AlBa2OSr (P4/mmm), cell parameters taken from Ba2SrInO by DFT (LDA) -> incompressibility 41 GPa
BGaV2 (P6_3/mmc), cell parameters taken from V2GaC by DFT-PBEsol -> incompressibility 210 GPa
Al4Ga3InSb8 (R3m) by MACE-MPA-0+D3(BJ) (machine-learned potential) -> incompressibility 56 GPa
B6Mn2Y (Immm) by SevenNet-l3i5 (machine-learned potential) -> incompressibility 217 GPa
LuCdSn2 (P4/nmm) by PET-OMAD-S (machine-learned potential) -> incompressibility 66 GPa
CoO2Rb (P6_3/mmc) by DFT-r2SCAN -> incompressibility 141 GPa
Al3Ir3Si (R-3m) by DFT-PBEsol -> incompressibility 210 GPa
rutile TiO2 (P42/mnm) by Buckingham (force field) -> incompressibility 237 GPa [lab value: bulk modulus 216 GPa (rutile)]
Co5MoSi4 (P4/mmm) by MACE-MPA-0 (machine-learned potential) -> incompressibility 252 GPa
Fe2NiPd3Pt2 (Pmm2) by MACE-MPA-0 (machine-learned potential) -> incompressibility 201 GPa
CoFe2Ni4Pt (P4/mmm) by DFT-PBEsol -> incompressibility 225 GPa
La4SbSnTe2 (P2/m), cell parameters taken from La4SnAsTe2 by DFT-PBEsol -> incompressibility 67 GPa
CMn6N2 (P-31m), under 10 GPa by DFT-PBEsol -> incompressibility 279 GPa
Co5MoTaW (Amm2) by PET-OMat-S (machine-learned potential) -> incompressibility 237 GPa
CoGePt3Si3 (Pm) by MACE-MPA-0 (machine-learned potential) -> incompressibility 177 GPa
PtW3 (Pm-3n) by DFT-r2SCAN -> incompressibility 319 GPa
Gd4PSnTe2 (Imma), C2/m configuration, 62% heteroatomic pairs by PET-OMat-S (machine-learned potential) -> incompressibility 56 GPa
NiRh4 (R-3m) by PET-OMat-S (machine-learned potential) -> incompressibility 232 GPa
Au3V (I4/mmm) by MACE-MPA-0 (machine-learned potential) (remark: not the ground state) -> incompressibility 137 GPa
FePb4 (P4/mcc) by PET-OMat-S (machine-learned potential) -> incompressibility 28 GPa
LaErCu2Si2 (P-3m1) by SevenNet-0 (machine-learned potential) -> incompressibility 89 GPa
HgSeSi (P2_1/m) by PET-OMat-S (machine-learned potential) (remark: doubtful: it relaxed to a cell whose proportions differ from the given one's by over 8%) -> incompressibility 13 GPa
nickel dioxide (P6_3mc) by DFT (LDA) -> incompressibility 97 GPa
Al3As2CuS2 (P-4m2), cell parameters taken from CuAl3As2Se2 by DFT-PBEsol -> incompressibility 54 GPa
Ge2Ir (C2/m) by MACE-MPA-0 (machine-learned potential) -> incompressibility 151 GPa
L21 Co2SnV by HSE12s (remark: doubtful: the cell isn't fully relaxed) -> incompressibility 112 GPa
Al3Ru4Ta (P4/mmm) by DFT-r2SCAN -> incompressibility 238 GPa
GeSi5Ta3 (C2) by DFT-r2SCAN -> incompressibility 190 GPa
MoPd5 (P-62m) by DFT-r2SCAN -> incompressibility 214 GPa
Ag2CdPd4 (Immm) by SevenNet-0 (machine-learned potential) -> incompressibility 122 GPa
MnO6SrW (P312) by DFT-r2SCAN -> incompressibility 110 GPa
Pd7Rh (Fm-3m) by DFT-r2SCAN -> incompressibility 198 GPa